DFT results

With r²SCAN+SOC, we obtain for TiAl3-type Pd3Ta a density of electronic states g(E) within roughly 0.4 eV on either side of the Fermi level of 0.363 states/eV per atom.

With DFT-PBEsol, we obtain for the neutral Ga vacancy in GaIn3P4 [Pmm2] (32-atom supercell, referenced to the pure elements) (remark: doubtful) a defect formation energy of 4.37 eV.

Calculations on CrNi5 [P4/mmm] with optB86b-vdW yield a density of electronic states g(E) within roughly 0.2 eV on either side of the Fermi level of 1.526 states/eV per atom, a spin polarization near the Fermi level of -45.80 % and a largest local magnetic moment (spin contribution) of 0.606 μB.

Calculations on a Zn dopant on a W site in tungstenite (tungsten(IV) sulfide) [P6_3/mmc] (1 of 8 replaced) with rev-vdW-DF2 (remark: doubtful) yield a M_tot per cell of 0.256 μB and a largest local magnetic moment (spin contribution) of 0.027 μB.

Calculations on a Cu dopant on a Si site in Co2HfSi2 [I4/mmm] (1 of 10 replaced) with PBEsol+DMFT yield a largest persistent d-electron local moment in the paramagnet of 0.118 μB and a maximum instantaneous local moment of a d shell of 1.370 μB.

Calculations on a neutral Zn-on-Mo antisite in Mo2Zn9Al3 [P-3m1] (42-atom cell) with TASK (remark: doubtful: the average over energy may be far from the value at the Fermi level itself, and can even change the other way) yield a density of electronic states g(E) within roughly 0.4 eV on either side of the Fermi level of 0.216 states/eV per atom.

Calculations on a vanadium dopant on a Nb site in 1T-niobium(IV) selenide (1 of 9 replaced) with optB88-vdW (remark: doubtful) yield a M_tot per cell of 2.117 μB.

Calculations on a (001)-oriented β-BiCsS2 surface (7.2 Å thick layer) with DFT-PBEsol yield a surface formation energy of 0.24 J/m2.

With DFT (r2SCAN), we obtain for Co substituting for Ti in beta-Ti3Au [Pm-3n] (1 in 24) a lattice parameter a of 5.061 angstrom, an average bond length at the dopant site (14 nearest neighbors) of 2.905 angstrom and a per-atom volume change ΔV/V_0 of -1.335 %.

Calculations on a (010)-oriented F5Rb2Ti surface [Immm] (6.3 Å thick layer) with DFT-PBEsol yield a WF of 2.79 eV.

With SevenNet-0 (machine-learned potential), we obtain for a (110)-oriented HgTm surface [Pm-3m] (5.2 Å thick layer) a surface formation energy of 0.72 J/m2.

Calculations on an Al dopant on a Sn site (next to 3 Si and 1 Sn) in Ge7Si4Sn5 [P3m1] (1 of 15 replaced) with DFT-PBEsol (remark: doubtful: the moment doesn't fit the electron count, so bands are partly filled on this k-mesh) yield a M_tot per cell of 0.547 μB and a largest local magnetic moment (spin contribution) of 0.042 μB.

With PET-MAD-S 1.6+D3(BJ) (machine-learned potential), we obtain for Cl6KNa2Y [R-3] an elastic stiffness constant C44 of 10.41 GPa, a max. Γ phonon freq. (computed cell) of 275.3 cm-1, a ΔE_mix vs. R-3 K3YCl6 and R-3 Na3YCl6 of 14.86 meV atom⁻¹, a ν_H of 0.341, a longitudinal wave velocity of the polycrystalline aggregate of 3.696 km s⁻¹ and an isotropic aggregate V_S of 1.818 km s⁻¹.

With WC, we obtain for the (100) surface of Rb2RuCl5Br [I4mm] (14.1 Å film) a density of electronic states g(E) within roughly 0.2 eV on either side of the Fermi level of 0.718 states/eV per atom, a spin polarization near the Fermi level of -99.99 % and a largest local magnetic moment (spin contribution) of 1.449 μB.

With DFT (r2SCAN), we obtain for a Mo dopant on a Cr site in cubic Laves phase Cr2Ti (1 of 16 replaced) a density of electronic states g(E) within roughly 0.4 eV on either side of the Fermi level of 0.616 states/eV per atom.

With hybrid DFT (HSE06), we obtain for a neutral Sr self-interstitial in CaN4SrTi2 [P4mm] (calculated in a cell of 32 atoms) (remark: doubtful) a M_tot per cell of 0.500 μB and a largest local magnetic moment (spin contribution) of 0.113 μB.

With SG4, we obtain for a (010)-oriented AlF6In2 surface [C2/m] (3.6 Å thick layer) (remark: doubtful) a WF of 5.48 eV.

With OFR2, we obtain for a (001) slab of As2GeNi5 (slab thickness of about 11 Å, indexed in the ordered cell, As atoms nearest the surface replaced with P) a density of electronic states g(E) within roughly 0.2 eV on either side of the Fermi level of 0.607 states/eV per atom.

Calculations on AgAu5Cu10 [Immm] with DFT-PBEsol yield a formation enthalpy of -0.03 eV/atom.

With DFT (LDA), we obtain for the (11-20) surface of IrCu3 [R-3m] (3.9 Å film) (remark: doubtful) a density of electronic states g(E) within roughly 0.2 eV on either side of the Fermi level of 0.836 states/eV per atom.

Calculations on Zr3PtPd2Al3 [P-62m] with PET-OMat-S (machine-learned potential) (remark: doubtful: it relaxed to a cell whose proportions differ from the given one's by over 8%) yield a formation enthalpy of -0.86 eV/atom.

Calculations on the (100) surface of Mg2HgZnS4 [I-42m] (14.2 Å film) with HISS+SOC (remark: doubtful: it includes the strain energy of another functional's geometry) yield a surface formation energy of 1.07 J/m2.

With DFT-PBEsol, we obtain for Ga6NTi10 [P-31m] a density of electronic states g(E) within roughly 0.4 eV on either side of the Fermi level of 0.917 states/eV per atom.

Calculations on a two-dimensional (2D) nanosheet of orthorhombic tungsten(IV) telluride (1-layer) with r²SCAN+rVV10 yield a mean NN distance of 2.741 angstrom, a vertical distance between the top and bottom atoms of 4.149 angstrom, a lattice parameter a of 3.487 angstrom and a b lattice parameter of 6.277 angstrom.